| compound | space group | method | computed E<sub>g</sub> [eV] |
|---|---|---|---|
| K<sub>2</sub>FeC<sub>4</sub>O<sub>4</sub> | Fddd, no. 70 | GW (G0W0@r2SCAN) | 5.83 |
| C<sub>4</sub>H<sub>4</sub>O<sub>3</sub>N<sub>2</sub> | P2<sub>1</sub>2<sub>1</sub>2<sub>1</sub>, no. 19 | HSE06 hybrid DFT | 4.24 |
| Cd16Zn7SnSe16S8 | Pm | HSEsol | 1.18 |
| ordered In<sub>0.75</sub>Ga<sub>0.25</sub>Sb | P-43m, no. 215 | HSE06+D3 | 0.64 |
| BaAuIn<sub>2</sub> | Cmcm, no. 63 | r2SCAN meta-GGA | 0.00 |
| VSi<sub>15</sub>N<sub>32</sub> | R-3, no. 148 | HSE06 hybrid DFT | 2.28 |
| Sc<sub>2</sub>Si<sub>3</sub>O<sub>9</sub> | P6<sub>3</sub>/mcm, no. 193 | DD-r2SCANH | 7.71 |
| Lu<sub>2</sub>HgO<sub>4</sub> | C2/m, no. 12 | HSE06 hybrid DFT | 3.55 |